Calculated properties

Crystal  Space group  Case  Theory  Remark  Result
AlGeAs  P3m1, No. 156  -  HSE06  -  theoretical band gap 1.43 eV
Sc2NbB5  Cmcm  spin-orbit: if heavy  phonons alone in r2SCAN, at 300 K  -  phonon-limited resistivity at 300 K in r2SCAN, with any correction for spin-orbit coupling 16.56 μΩ cm; mean free path of electrons at 300 K in r2SCAN, with any correction for spin-orbit coupling 9.7 nm
Ca$_{2}$AlSiAs  P6$_{3}$mc, No. 186  spin-paired calculation  HSE06  -  theoretical least direct gap 1.28 eV; density 2.92 g/cm³
Ti$_{2}$Co$_{3}$Sn$_{2}$  R3m, No. 160  -  r2SCAN  the magnetic order is undecided  net moment 0.00 μB per atom
Re$_{3}$Ru$_{2}$OsB$_{9}$  P$\bar{6}$2m, No. 189  -  r2SCAN, with independent particles  -  film's extinction coefficient k at 248 nm 2.64; film's refractive index n at 248 nm 2.78
CdZnAs4  F222  -  r2SCAN+rVV10  -  volume 22.9 Å³ per atom
ZnN$_{2}$O$_{2}$F$_{4}$  P2$_{1}$/c, No. 14  -  r2SCAN+rVV10  -  bulk modulus 37 GPa
LiNiGa  P$\bar{3}$m1, No. 164  -  r2SCAN  -  volume 12.1 Å³ per atom
ThMo$_{2}$Ge$_{2}$  Imma, No. 74  -  r2SCAN  -  volume 20.1 Å³ per atom
L21 Ru$_{2}$TiGe  -  (311) face  r2SCAN  -  surface energy 2.85 J/m²
ErWB$_{4}$  Pbam, No. 55  (100) face  r2SCAN  -  surface energy 2.92 J/m²
Mo2SiTeSe5  P2  -  r2SCAN+rVV10  -  bulk modulus 25 GPa
BaLaScZrO$_{6}$  C2/m, No. 12  -  r2SCAN  without LO-TO splitting  top optical phonon 752 cm⁻¹
InTi5N4  P-3m1  -  r2SCAN  the magnetic order is undecided  net moment 0.00 μB per atom
AlSnAsO6  P312  -  r2SCAN  -  net moment 0.00 μB per atom
VNiH3  Cmcm  -  r2SCAN  -  net moment 0.00 μB per atom
ZnWMoO$_{6}$  P4$_{2}$nm, No. 102  -  r2SCAN  -  bulk modulus 210 GPa
sodium ditungstate  P2$_{1}$, No. 4  -  HSE06  -  theoretical band gap 3.72 eV
RbLiMg$_{5}$Zn$_{2}$Te$_{8}$  C2, No. 5  -  r2SCAN  -  bulk modulus 9 GPa
ZnCoMn$_{5}$N$_{7}$  Cm, No. 8  -  r2SCAN  -  net moment 0.00 μB per atom
Ga$_{6}$O  R$\bar{3}$m, No. 166  spin-paired calculation  HSE06  -  theoretical least direct gap 0.14 eV; density 4.97 g/cm³
Sn$_{8}$Ge  P1, No. 1  temperature: 300  Boltzmann equation in PET-MAD, on a structure that the potential relaxed and DFT didn't  -  share of the lattice thermal conductivity that is tunnelling between modes at 300 K by the Boltzmann equation in a learned potential 1.41 %; share of the heat-carrying phonons' scattering that is by four-phonon collisions at 300 K by the Boltzmann equation in a learned potential 11.4 %; free path beyond which half of the heat is carried at 300 K by the Boltzmann equation in a learned potential 272.4 nm; lattice thermal conductivity along a at 300 K by the Boltzmann equation in a learned potential 6.94 W/(m K); lattice thermal conductivity along b at 300 K by the Boltzmann equation in a learned potential 6.87 W/(m K); lattice thermal conductivity along c at 300 K by the Boltzmann equation in a learned potential 6.66 W/(m K)
La$_{6}$RhO$_{12}$  R$\bar{3}$, No. 148  -  r2SCAN  -  energy of formation -3.06 eV per atom
Na$_{2}$Co$_{2}$PtTe$_{6}$  P$\bar{3}$1m, No. 162  (0001) face, spin-paired calculation  r2SCAN  may be polar  surface energy 0.50 J/m²
FeGa$_{3}$As$_{4}$  P$\bar{4}$m2, No. 115  -  r2SCAN  -  volume 22.4 Å³ per atom
sodium lanthanum oxide  I4$_{1}$/amd, No. 141  -  r2SCAN+rVV10  -  shear modulus 34 GPa; Young's modulus 91 GPa
NaZnSnAs  P2$_{1}$2$_{1}$2$_{1}$, No. 19  -  r2SCAN  -  bulk modulus 47 GPa
ordered MoGa$_{0.75}$Al$_{4.25}$  R32, No. 155  -  r2SCAN  -  density 4.79 g/cm³; energy above competing phases 20 meV/atom; cohesive energy 4.07 eV/atom; states at Fermi level 0.23 per eV per atom
LiVO3  R3c  -  r2SCAN  -  electronic permittivity by r2SCAN 5.46
MnInAsO$_{6}$  P312, No. 149  -  r2SCAN+U  -  shear modulus 98 GPa; Young's modulus 251 GPa
NaHg$_{8}$  I4/mmm, No. 139  -  r2SCAN  -  shear modulus 4 GPa; Young's modulus 12 GPa
PbAl$_{2}$S$_{4}$  Cccm, No. 66  -  an optimally tuned hybrid with spin-orbit coupling  -  theoretical band gap 3.33 eV